Within r2SCAN+rVV10, the reaction Sn-O + HF → Sn-F + H-O of one molecule with one Sn-O bond in vitreous ZnSnO₃ (bare glass, at a typical 2.04 Å Sn–O bond, attacked Sn bonded to 6 O, leaving O to 2 Sn and 1 Zn at 127° and 128° to the bond) (remark: a learned potential made the glass) is found to have a Bader charge of the attacked Sn of 2.52 e and a Bader charge of the leaving O of -1.26 e. The reaction Sn-O + CH3OH → Sn-OCH3 + H-O of one molecule with one Sn-O bond in vitreous SnO₂ (in the absence of the molecule, at one typical unreacted 2.28 Å bond, where the Sn to be attacked has 6 O ligands and the leaving O binds 3 Sn at 100° and 136° to that bond) was studied in r2SCAN+rVV10 (remark: a learned potential made the glass), where its Bader charge of the attacked Sn equals 2.54 e and its Bader charge of the leaving O equals -1.29 e.